Calculations on N at the Σ7(321)[-111] symmetric tilt GB in fcc Cu (interstitial segregant, 1.05 atoms/nm² of boundary) with PBEsol + Landauer transport (remark: the same calculation in r2SCAN missed its lab check on pure metals' clean boundaries; may not be converged) yield a change in specific resistance relative to the clean grain boundary of 0.152 fΩ m², a resistance–area product (RA) of 0.307 fΩ m², a 1 − T̄ (T̄ = mean electron transmission probability) of 26.0 % and a specific Landauer conductance (per unit area) of 0.8476 ×10¹⁵ S/m².
With ωB97X-D3(BJ), we obtain for the vapor-phase ligand metathesis of SiH2I2 with Al(CH3)2Cl giving SiHClI2 and AlH(CH3)2 an entropy of activation at 298 K and 1 bar (singlet pathway, from separated reactants) of -182.2 J/(mol K) and a ΔZPVE from the separated reactants to the singlet TS of 5.5 kJ/mol.
With rev-vdW-DF2, we obtain for an ordered monolayer of the phosphonic acid C12H27O3P (R-PO(OH)2 → RPO3H* + ½ H2, R = dodecyl) on bare Pt(111) (5 molecules per nm², 1 per cell) (remark: this kind of calculation missed its lab check; such tilts were far too large; includes a rearrangement of the surface) an angle between the chain axis and the surface normal of 33 degrees.
Calculations on O-deficient site (V_O) with 2 H added, close to the a-La2O3/a-HfO2 interface (z = 0.5 Å into amorphous HfO2, with z = 0 at interface 1) with HISS (remark: one site in one model; a metastable level in HSE06; the glass itself may hold the carrier; the same calculation in HSE06 missed its lab check) yield a (0/-1) charge transition level above the a-La2O3 VBM of 5.04 eV and a (-1/-2) charge transition level above the a-La2O3 VBM of 4.69 eV.
Calculations on gaseous SiH3(OCH2CF3) (name: (2,2,2-trifluoroethoxy)silane) with binary-encounter-Bethe (BEB) theory on G0W0 levels//ωB97X-D3(BJ) (remark: not checked against measurements) yield an ionization rate constant Kiz for Maxwellian electrons at Te = 2 eV of 9.5e-17 m³/s, an ionization rate constant Kiz for Maxwellian electrons at Te = 3 eV of 1.1e-15 m³/s, an ionization rate constant Kiz for Maxwellian electrons at Te = 5 eV of 9.9e-15 m³/s and an ionization rate constant Kiz for Maxwellian electrons at Te = 10 eV of 6.6e-14 m³/s.
Calculations on wurtzite CdSe (P63mc) with Al on 1.39% of the Cd sites (2.4×10²⁰ cm⁻³) (periodic array of neutral dopants, at the undoped r2SCAN+rVV10 lattice, no spin-orbit coupling) with r²SCAN (remark: not checked against measurements) yield a Fermi level position above the conduction band edge of the undoped host in the rigid-band approximation (RBA) at the same electron count of 0.813 eV and a rigid-band DOS at EF of the host at the same n-type carrier concentration of 6.7e+20 per eV per cm³.
Calculations on polar orthorhombic (Pca21) ZrO2 with Y on 3.12% of the cation sites and V on 3.12% of the cation sites (no applied stress, Zr30YVO64 quasirandom supercell (one configuration), homogeneous reversal via polar-spacer layer interchange) with GGA-PBEsol (remark: not checked against measurements) yield a ferroelectric switching energy barrier of 25.9 meV per formula unit, an end-point energy difference of the switching path (final minus initial) at fixed dopant arrangement of -0.9 meV per formula unit and a half the switched polarization along c of 49.6 μC cm⁻².
With r²SCAN, we obtain for a Si dangling bond (backed by three Si) near the interface of HfO2 on Si(001) (0.6 Å into the Si from interface 1, the upper (001) face of Si against HfO2, total charge -1, reaction: Si-H + H in a bond of the channel → bare Si + H2) (remark: one path at one site in one model; the products have a lower arrangement; the same calculation in HSE06 missed its lab check) a reverse barrier of 0.67 eV and a reaction energy of 0.12 eV.
Calculations on Fe on Ti's site in rutile TiO2 (P42/mnm) (net spin 5 μB at charge -1 and 4 μB at charge -2) with HSE (remark: depends on the cell's size; the host also self-traps holes; such energies were too low in their lab check) yield a vertical PL energy, valence band hole captured by the defect at q = -2 of 1.72 eV and a Franck-Condon photoionization energy for hole release from charge -1 of 3.41 eV.
Calculations on Li diffusion by exchange with a vacancy in Ru2Al3 (I4/mmm, no. 139) (Ru sublattice, paired with V_Ru, rich limits at the elemental references or the onset of spontaneous vacancy formation, other compounds not considered) with RPBE on r²SCAN geometries (remark: the same calculation in r2SCAN missed its lab check; an upper bound; diffusion in real samples may be far faster) yield an Ea for diffusion, equilibrium cv, Ru-rich of 4.99 eV and an Ea for diffusion, equilibrium cv, Al-rich of 3.31 eV.
With HSE, we obtain for Rh replacing Si (Rh_Si) in 4H-SiC (P6_3mc, no. 186) (4H polytype, charge -2, spin 3/2, on the hexagonal site of Si, about C3v symmetry, nucleus: Rh with 4 C at 2.07 to 2.09 Å, part of the defect and with the most spin) a site spin magnetisation (Voronoi-cell integration) of 1.473 electrons, a site-projected net spin of s character (PAW sphere) of 0.004 electrons, a p-projected spin magnetization within the atom's PAW sphere of 0.116 electrons and a d-orbital spin population in the atom's PAW sphere of 1.131 electrons.
With HSE, we obtain for a Si atom (bonded to 3 O at 1.58 to 1.62 Å and 1 Cl at 2.00 Å; bonded to the added Cl; 4.2 Å into the amorphous SiO2 from the interface) at a Si dangling bond (backed by three O) with added Cl (charge 0; 4.6 Å into the amorphous SiO2 from the interface) in a stack of SiO2-capped Si0.75Ge0.25(110) pseudomorphically strained to silicon (remark: one small model of the interface) a Si IAO charge (ground state) of 1.68 e.
Calculations on the etch step (*Ge)2(*GeH)GeF + HF(g) + NH3(g) → (*Ge)2GeF2 + *GeH2 + NH3(g) (HF breaking the Ge-Ge dimer bond, with NH3 as the proton's relay) on germanium (100) surface in the 2×1 reconstruction with one hydrogen atom at each end of every dimer (supercell cross-section 1.28 nm²) with transition-state theory on r²SCAN+rVV10 (remark: this method missed its lab check on barriers) yield a log10(k/s⁻¹) for barrier crossing from the adsorbed state at 25 °C of -2.0 and a log10(k/s⁻¹) for barrier crossing from the adsorbed state at 250 °C of 4.5.
Calculations on a single niobium adatom at an A-type step, with its square microfacet, on Ni(111) with transition-state theory on RPBE (remark: the same calculation in r2SCAN+rVV10 missed its lab check on barriers; the adatom is metastable, as it's lower once it enters or rearranges the surface; the prefactor is assumed, and may be tenfold off; only a scale, as the barrier is under 3 kT) yield an interlayer mass-transport rate per path, exchange mechanism, downward, at 25 °C of 2.4e+12 s⁻¹, an interlayer mass-transport rate per path, exchange mechanism, downward, at 100 °C of 2.5e+12 s⁻¹, an interlayer mass-transport rate per path, exchange mechanism, downward, at 250 °C of 2.6e+12 s⁻¹ and an interlayer mass-transport rate per path, exchange mechanism, downward, at 400 °C of 2.7e+12 s⁻¹.
Calculations on the reaction HfCl4(g) + 5/2 Si2Cl6(g) + 3/2 H2(g) → HfSi(s) + 4 SiCl4(g) + 3 HCl(g) with r²SCAN+rVV10//rev-vdW-DF2 (remark: this method missed its lab check, putting depositions too far uphill) yield a ZPE-uncorrected reaction energy (electronic energies only) of 2.91 eV, a Gibbs free energy of reaction at 200 °C and 1 bar partial pressure of each gas of 1.81 eV, a Gibbs free energy of reaction at 300 °C and 1 bar partial pressure of each gas of 1.59 eV and a Gibbs free energy of reaction at 400 °C and 1 bar partial pressure of each gas of 1.39 eV.
With r²SCAN, we obtain for a Zn atom (bonded to 4 O; 3.88 Å from the defect) at an O vacancy (charge +2; the missing O was bonded to 4 Zn; nearest metals Zn at 1.9 Å, Zn at 2.0 Å, Zn at 2.2 Å, Zn at 2.5 Å and Zn at 3.4 Å) in amorphous In-Ga-Zn oxide (In:Ga:Zn = 1:1:4) (remark: not checked against measurements; a learned potential made the glass; includes a lasting rearrangement of the glass; without the cell's charged background, about 0.2 eV higher per unit of positive charge; with the core hole its sign may differ) an initial-state Zn 1s core-level shift (CLS) from the mean Zn binding energy in the defect-free film of -0.03 eV and an initial-state zinc 1s core-electron binding energy minus that of the same atom without the defect of 0.22 eV.
Calculations on Fe on Ga's site next to interstitial Li in wurtzite GaN (P63mc) (charge +1, spin 5/2, about Cs symmetry, nucleus: Ga with 4 N at 1.94 to 1.95 Å, 3.19 Å from the atom with the most spin, mean of 2 alike, the lower in isotropic coupling's size of 2 such) with PBEsol on HSE06 geometries yield a ⁶⁹Ga quadrupolar coupling constant CQ of -4.77 MHz and a site spin magnetisation (Voronoi-cell integration) of 0.013 electrons.
Calculations on Be on Si's site in WSi2 (I4/mmm) with optB86b-vdW on r²SCAN geometries (remark: not checked against measurements; may not be converged with the cell's size) yield a defect formation energy of dissolved Be, chemical potentials fixed by bulk Be and bulk Si of 0.20 eV.
Calculations on an O atom (bonded to 2 In and 1 Ga; to 3 In and 1 Ga without the defect; 3.40 Å from the defect) at an O vacancy with one H 6.8 Å away (charge +1; as H on metal; the missing O was bonded to 2 In, 1 Ga and 1 Zn; the metals nearest to the vacant site are Zn at 1.9 Å, In at 1.9 Å, Ga at 2.3 Å, In at 2.5 Å and In at 3.4 Å) in amorphous In-Ga-Zn oxide (In:Ga:Zn = 3:2:1) with r²SCAN (remark: not checked against measurements; a learned potential made the glass; includes a lasting rearrangement of the glass; without the cell's charged background, about 0.2 eV higher per unit of positive charge; with the core hole its sign may differ) yield an initial-state O 1s core-level shift (CLS) from the mean O binding energy in the defect-free film of 0.03 eV and an initial-state oxygen 1s core-electron binding energy minus that of the same atom without the defect of -0.01 eV.
With r²SCAN + a Boltzmann size-effect model, we obtain for Ta3B4 (Immm, no. 71) ((100) single crystal, in-plane transport perpendicular to [010], fully diffuse surface scattering (p = 0)) (remark: not checked against measurements; its bulk resistivity comes from a calculation that missed its lab check) a resistivity of a 5 nm wide square wire at 295 K of 35.5 micro-ohm cm, a resistivity of a 10 nm wide square wire at 295 K of 23.3 micro-ohm cm and a resistivity of a 20 nm wide square wire at 295 K of 17.1 micro-ohm cm.
With ωB97M-V//ωB97X-D3(BJ), we obtain for the gas-phase protolysis Cu(P(CH3)3)(acac) + HCl → Cu(P(CH3)3)Cl + Hacac (Hacac: acetylacetone (enol), acac: acetylacetonate) a transmission coefficient κ (Eckart tunneling, highest TS, 100 °C) of 1, a transmission coefficient κ (Eckart tunneling, highest TS, 200 °C) of 1, a transmission coefficient κ (Eckart tunneling, highest TS, 300 °C) of 1 and a transmission coefficient κ (Eckart tunneling, highest TS, 400 °C) of 1.
Calculations on Li on Zn's site next to Li on Zn's site in wurtzite ZnO (P63mc) (charge -1, spin 1/2, about C1 symmetry, nucleus: Li with 4 O at 1.92 to 2.04 Å, part of the defect, 2.04 Å from the atom with the most spin) with r²SCAN on HSE06 geometries yield a contact hyperfine coupling to the lithium-7 nucleus of -2.86 MHz, a dipolar HFCC A_dip of ⁷Li (A∥ = A_iso + 2A_dip) of 1.92 MHz, a nuclear quadrupole coupling constant of lithium-7 of -0.13 MHz and a site spin magnetisation (Voronoi-cell integration) of -0.003 electrons.
Calculations on N on O's site next to N on O's site in HfZrO4 (Pc) (polar orthorhombic phase, Hf and Zr in alternate (001) planes, charge +3, spin 1/2, on the O site with 2 Hf and 1 Zr at a mean 2.11 Å and the O site with 2 Hf and 2 Zr at a mean 2.19 Å, about C1 symmetry) with DD-PBE0 on HSE06 geometries yield a sum of Hf atomic spin populations of 0.04 electrons, a sum of N atomic spin populations of 0.77 electrons, a sum of O atomic spin populations of 0.12 electrons and a sum of Zr atomic spin populations of 0.07 electrons.
Calculations on Zn replacing Mo (Zn_Mo) in 2H-MoTe2 (P6_3/mmc, no. 194) with r²SCAN+rVV10 with HSE06 band edges (remark: not converged with the cell's size) yield a (+1/0) CTL above the VBM of 0.34 eV, a (+1/0) CTL below the CBM of 0.85 eV, a (0/−1) CTL above the VBM of 0.66 eV and a (0/−1) CTL below the CBM of 0.53 eV.
Calculations on a Zn atom (bonded to 4 O; 3.76 Å from the defect) at an O vacancy (charge 0; the missing O was bonded to 2 Ga and 1 Zn; nearest metals Ga at 1.7 Å, Ga at 1.7 Å, Zn at 2.8 Å, Ga at 3.2 Å and Ga at 3.3 Å) in amorphous In-Ga-Zn oxide (In:Ga:Zn = 1:3:2) with HSE06 on r²SCAN geometries (remark: such values missed their lab check; a learned potential made the glass) yield a zinc-67 quadrupolar coupling C_Q of -21.8 MHz.
With HSE, we obtain for Si on Al's site next to interstitial O in α-Al2O3 (R-3c) (charge 0, spin 1/2, about C1 symmetry, nucleus: O with 1 Si at 1.70 Å and 3 Al at 1.90 to 2.02 Å, 2.08 Å from the atom with the most spin) (remark: this charge is never the stable one) a smallest-magnitude principal value of the ¹⁷O hyperfine tensor of -34.2 MHz, an oxygen-17 hyperfine interaction tensor eigenvalue with the middle absolute value of -34.3 MHz, a ¹⁷O A-tensor eigenvalue of largest magnitude of -56.7 MHz and a core correction A1c to the ¹⁷O Fermi-contact hyperfine coupling of 5.28 MHz.
Calculations on the CH3C(CH2)OH/Ir(100) adsorption system with detailed balance with unit sticking on r²SCAN+rVV10//rev-vdW-DF2 (remark: the same calculation in rev-vdW-DF2 missed its lab check on binding energies) yield a log10(k_des/s⁻¹) at 200 °C of -4.1, a log10(k_des/s⁻¹) at 300 °C of -0.2 and a log10(k_des/s⁻¹) at 400 °C of 2.5.
With r²SCAN ΔSCF on r²SCAN+rVV10 geometries, we obtain for a Hf atom (bonded to 4 Cl, and to 2 O of the surface) of intact adsorbed HfCl4 on amorphous SiO2 bearing 2.1 trimethylsiloxy (OSiMe3) groups and 2.1 OH per nm² (surface coverage 0.69 nm⁻²) (remark: its lab check passed, but had no case like this; one small patch, and a learned potential made the glass; the surface is metastable, as it has a lower form; its calibration, in a metal, may not carry over; less sure for a transition metal in a compound) a Hf 4f7/2 BE (vs. E_vac of the adsorbate-free surface, one-point calibration to experiment) of 22.16 eV.
With r²SCAN+rVV10, we obtain for the K adatom defect in free-standing monolayer GaSe (remark: depends on the cell's size; not checked against measurements) a binding energy of the free neutral atom to the sheet (positive if bound) of 1.19 eV.
With HSE, we obtain for interstitial O near the interface of SiO2 on 4H-SiC(1-100) (0.1 Å into the amorphous SiO2 from interface 2, bonded to 1 C + 2 Si at charge +2, bonded to 2 Si at charge -2) (remark: one site in one model; shallow levels aren't counted; its rebonding leaves an atom further out short of a bond; its depth differs with its charge) a q(EF = E_VBM), 4H-SiC of 2 e and a stable charge state for EF at the 4H-SiC conduction band minimum of -2 e.
With HSE06 ΔSCF on r²SCAN+rVV10 geometries, we obtain for a surface F atom (bonded to Hf; 0.5 Å below the adsorbate-free surface's top heavy atom) beside intact adsorbed dicobalt hexacarbonyl tert-butylacetylene on fluorinated monoclinic HfO2(-111), with 18.3 F per nm² (coverage 0.76 per nm²) (remark: its lab check passed, but had no case like this; the surface is metastable, as it has a lower form; a bond of the surface opens; less sure, as electrons probably drifted into a level that the hole pulls down) a F 1s BE (vs. E_vac of the adsorbate-free surface, one-point calibration to experiment) of 691.08 eV.
Calculations on a missing W atom near the interface between an amorphous HfO2 overlayer and monolayer WSe2 (monolayer WSe2 side of interface 2, 3.2 Å in, site with 6 Se neighbours) with HSE06+D3(BJ) (remark: one site in one model; the carrier is trapped on other atoms nearby; not converged with the cell's size; a broken-symmetry spin state; this method missed its lab check) yield a CTL (-2/-3) referenced to the VBM of single-layer WSe2 of 1.09 eV, a (-2/-3) CTL below the CBM of monolayer WSe2 of 0.66 eV, a (-2/-3) charge transition level above the a-HfO2 VBM of 3.38 eV and a depth of the (-2/-3) defect level below the conduction band edge of amorphous HfO2 of 2.17 eV.